Calculated properties

When monoclinic As3PSe6 (Pm) is calculated with BEEF-vdW, the V/N is 26.6 Å³ per atom. We ran DFT-r2SCAN on monoclinic Hf3TiO8 (C2/m) (-1.6% isotropic strain within the (001) plane) and found that its V/N is 11.8 Å³ per atom. When hexagonal LuCuGa (P6_3/mmc) is calculated with PBEsol+D3(BJ) (remark: doubtful: it includes the strain energy of another functional's geometry), the formation enthalpy is -0.50 eV per atom. We ran DFT-r2SCAN on cubic PtMg2 (Fm-3m) (remark: doubtful) and found that its near-Fermi-level density of states (DOS, window half-width ≈ 0.4 eV) is 0.307 states/eV per atom. When La2Ag3AuSi4 (C222) (at 1.5 GPa) is calculated with DFT-r2SCAN, the near-Fermi-level density of states (DOS, window half-width ≈ 0.2 eV) is 0.236 states/eV per atom. We ran SCAN on hexagonal Ti2Cu2InGa (P-6m2) (at the lattice parameters of Ti2Pd2InGa) and found that its near-Fermi-level density of states (DOS, window half-width ≈ 0.2 eV) is 0.786 states/eV per atom. We ran DFT-PBEsol on MgBe2S3 (Cc) and found that its maximum zone-centre phonon frequency ω_max of the modelled cell is 564.7 cm⁻¹. When SrLaAgSe3 (C2/m) is calculated with PBEsol+D3(BJ), the calculated electronic band gap is 0.91 eV. We ran vdW-DF-C09 on rhombohedral AuIrSe2 (R-3m) and found that its formation enthalpy is 0.07 eV per atom. We ran r²SCAN+D3(BJ) on TaWS2Se2 (P3m1) (+3% biaxial strain in the (0001) plane) and found that its near-Fermi-level density of states (DOS, window half-width ≈ 0.2 eV) is 0.442 states/eV per atom, its strain energy per atom is 27.53 meV per atom and its average in-plane stress (tensile positive) is 7.023 GPa. We ran DFT-PBEsol on tetragonal Cs2O8IBr (I-4m2) (remark: doubtful: the cell and its end members may not have kept one structure) and found that its CsO4Br–CsO4I mixing energy (I41/amd endmembers as reference) is 1.089 meV per atom. We ran DFT-r2SCAN on Co4HfNbSi4 (Cmmm) (+2.4% uniaxial strain along [100]) and found that its V/N is 13.0 Å³ per atom. When hexagonal NaTaSe2 (P-6m2) is calculated with DFT-r2SCAN, the average κ_L at room temperature is 6.814 W/mK, the phonon thermal conductivity perpendicular to the c-axis at room temperature is 8.768 W/mK, the lattice thermal conductivity in the c direction at room temperature is 2.908 W/mK and the direction-averaged lattice contribution to the thermal conductivity at room temperature with every element isotopically pure is 6.935 W/mK. We ran DFT-PBEsol on tetragonal MgInBr2Cl (P4/mmm) (+3% strain applied along the [110] axis) and found that its strain energy per atom is 2.661 meV per atom and its uniaxial tensile stress (negative in compression) is 1.078 GPa. When monoclinic CdHg2ZnS4 (Cm) (uniaxial ε_[100] = -1.5%, ε_⊥ = 0) is calculated with Stillinger-Weber (force field), the lowest ω_opt(Γ) (< 0 if imaginary) is 62.85 cm⁻¹. When tetragonal CuAuSn (I4/mmm) ((001) biaxial strain, ε_∥ = +1.5%, ε_⊥ = 0) is calculated with DFT-r2SCAN, the near-Fermi-level density of states (DOS, window half-width ≈ 0.2 eV) is 0.294 states/eV per atom, the strain energy per atom is 4.885 meV per atom and the average in-plane stress (tensile positive) is 2.745 GPa.